Computed values

Formula; Functional; Remark; E_segr vs the solute in its ground-state site in bulk Rh (<0 = bound) [eV]
Sb diffusion along the Σ11 [1-10] symmetric tilt boundary with a (113) boundary plane in fcc Rh; PBEsol; the same calculation in r2SCAN missed its lab check; -0.35